Calculated properties

Task: estimate the r2SCAN+rVV10 result for BiTeO4 [Cc].
Answer: calculated density 8.05 g/cm³, decomposition energy (negative if stable) -13 meV atom⁻¹ and cohesive energy (E_coh) 4.04 eV/atom

Q: What does r2SCAN+U give for O9 V4 Zn2 [#2]?
A: The calculated density is 5.26 g/cm³ and the decomposition energy (negative if stable) is 59 meV atom⁻¹.

Task: estimate the r2SCAN+rVV10 result for Zr2Co2Zn [P4/mbm].
Answer: calculated density 7.59 g/cm³, decomposition energy (negative if stable) 89 meV atom⁻¹, cohesive energy (E_coh) 4.95 eV/atom and density of states at the Fermi energy 0.58 per eV per atom

Task: estimate the r2SCAN meta-GGA result for As1 Cd1 Na1 [#62].
Answer: calculated density 5.16 g/cm³, decomposition energy (negative if stable) -101 meV atom⁻¹ and cohesive energy (E_coh) 2.18 eV/atom

Q: What does r2SCAN meta-GGA give for scandium(III) selenide [#70]?
A: The calculated density is 4.48 g/cm³, the decomposition energy (negative if stable) is -100 meV atom⁻¹ and the cohesive energy (E_coh) is 5.10 eV/atom.
As measured, it has a density of 4.55 g/cm³ (Sc2S3 type, orthorhombic, 298 K) and a cohesive energy of 4.91 eV per atom (heats of formation).

Task: estimate the r2SCAN meta-GGA result for Cd1 K4 P2 [#166].
Answer: calculated density 2.17 g/cm³, decomposition energy (negative if stable) -68 meV atom⁻¹ and cohesive energy (E_coh) 2.08 eV/atom

Task: estimate the r2SCAN+rVV10 result for Pb2IClF2 [P4/nmm].
Answer: calculated density 7.33 g/cm³, decomposition energy (negative if stable) 2 meV atom⁻¹ and cohesive energy (E_coh) 3.68 eV/atom

Task: estimate the r2SCAN+D4 result for Ga1 S2 [#2].
Answer: calculated density 3.31 g/cm³ and decomposition energy (negative if stable) 120 meV atom⁻¹

Q: What does r2SCAN meta-GGA give for Co2 Ga3 Y1 [#191]?
A: The calculated density is 7.44 g/cm³, the decomposition energy (negative if stable) is 51 meV atom⁻¹, the cohesive energy (E_coh) is 4.09 eV/atom and the density of states at the Fermi energy is 0.44 per eV per atom.

Q: What does rev-vdW-DF2 give for Ag1 In5 Se8 [#111]?
A: The calculated density is 5.44 g/cm³ and the decomposition energy (negative if stable) is -1 meV atom⁻¹.

Task: estimate the r2SCAN+rVV10 result for Nb1 Pd1 Ti2 [#225].
Answer: calculated density 7.73 g/cm³, decomposition energy (negative if stable) 88 meV atom⁻¹, cohesive energy (E_coh) 5.51 eV/atom and density of states at the Fermi energy 1.06 per eV per atom

Q: What does r2SCAN meta-GGA give for D022 titanium trialuminide [#139]?
A: The calculated density is 3.42 g/cm³, the decomposition energy (negative if stable) is 10 meV atom⁻¹, the cohesive energy (E_coh) is 4.30 eV/atom and the density of states at the Fermi energy is 0.40 per eV per atom.
In the lab, it shows a density of 3.3 g/cm³.

Q: What does r2SCAN meta-GGA give for Ba4 Bi5 Sn2 [#139]?
A: The calculated density is 6.83 g/cm³, the decomposition energy (negative if stable) is 186 meV atom⁻¹, the cohesive energy (E_coh) is 3.02 eV/atom and the density of states at the Fermi energy is 0.57 per eV per atom.

Task: estimate the r2SCAN+rVV10 result for Mg4 Na1 P3 [#166].
Answer: calculated density 2.09 g/cm³, decomposition energy (negative if stable) 33 meV atom⁻¹ and cohesive energy (E_coh) 3.14 eV/atom

Q: What does r2SCAN meta-GGA give for In1 Nb3 O9 [#4]?
A: The calculated density is 5.66 g/cm³, the decomposition energy (negative if stable) is 58 meV atom⁻¹ and the cohesive energy (E_coh) is 6.29 eV/atom.

Task: estimate the OFR2 result for L11 NiCu [R-3m].
Answer: calculated density 9.47 g/cm³ and density of states at the Fermi energy 0.70 per eV per atom